* gaseous Co(C2Me2)(CO)2(NO)⁺, doublet, cation of: (2-butyne)dicarbonyl(nitrosyl)cobalt: ωB97X-D3(BJ) narrowest C–Co–N angle 101 deg, widest C–Co–N angle 108 deg, C2Me2-Co-N angle 128 degrees